Simulation summary

| Formula | System | Theory | Remark | Energy change on ligand uptake [eV] |
|---|---|---|---|---|
| β-ZrF4(100) with one added ZrF4 unit | reaction Zr(HCOO)* + F* + HCOOH(g) → Zr(HCOO)2* + HF(g) at the added Zr atom (originally bonded to 6 F), 1.54 nm² cell | r²SCAN+rVV10 | not checked against measurements | -0.52 |
| surface-fluorinated monoclinic ZrO2(-111) (F coverage: 18.0 atoms/nm²) | reaction Zr(CF3COO)2* + F* + CF3COOH(g) → Zr(CF3COO)3* + HF(g) at a top Zr atom (originally bonded to 6 F; already out on the surface, 6.4 Å from its lattice site), in a rebuilt form of the surface, 1.33 nm² cell | ωB97M-V//r²SCAN+rVV10 | not checked against measurements; includes a rearrangement of the surface; the surface has many rebuilt forms, and lower ones may exist; the surface is metastable, as it has a lower form | -0.30 |
| non-crystalline ZrF4 | reaction Zr(acac)3* + F* + Sn(acac)2(g) → Zr(acac)4* + SnF(acac)(g) at a top Zr atom (originally bonded to 6 F), 1.39 nm² cell | HSE06-D3(BJ)//r²SCAN+rVV10 | not checked against measurements; a state may be metastable; crowded by its periodic images; one site of one small amorphous model | 0.56 |